- silver incorporated at one Si lattice site 5.1 Å beneath the PtSi(011) surface (Si-terminated), crystal axes b, a, c in order of increasing length: rev-vdW-DF2 signed vertical distance of Ag above the clean slab's top atoms -5.11 Å, off-centre displacement of the silver atom 0.08 Å, d_min(Ag–Pt) 2.65 Å, d_min(Ag–Si) 2.85 Å, Bader effective charge of Ag 0.05 e, maximum atomic displacement d_max in the host 0.24 Å